Calculated properties

Task: estimate the DFT (r2SCAN) result for monoclinic barium tin germanide Ba₈SnGe₂ in C2/m.
Answer: mean atomic volume 44.2 Å³ per atom